r2SCAN + SOC predicts that Zr(IO3)4 in P4/n has a spin splitting ΔEVB of 0.00 meV, a linear-in-k valence-band spin-splitting parameter of 0.00 eV Å, a conduction-band spin splitting Δc of 0.00 meV and a k-linear conduction-band spin-splitting coefficient of 0.00 eV Å. r2SCAN + SOC predicts that LiVO₂F₂ in P2₁/c has a spin splitting ΔEVB of 0.00 meV, a linear-in-k valence-band spin-splitting parameter of 0.00 eV Å, a conduction-band spin splitting Δc of 0.00 meV and a k-linear conduction-band spin-splitting coefficient of 0.00 eV Å.